Simulation summary

a Ge dangling bond (backed by two Si and one Ge) with B in place of the Ge near the interface of SiO2 on relaxed Si0.5Ge0.5(001) (within Si$_{0.5}$Ge$_{0.5}$, 0.9 Å from interface no. 1) was studied in hybrid DFT (HSE06) (remark: one site in one model; this method missed its lab check), where its isotropic 11B hyperfine splitting constant of the atom bearing the most spin density, in the -1 charge state equals 64.1 MHz.